Simulation summary

1. Hf4TaW3Si4 in I-42m, -2.25% biaxial strain in the (001) plane: HISS average volume per atom 16.3 Å^3/atom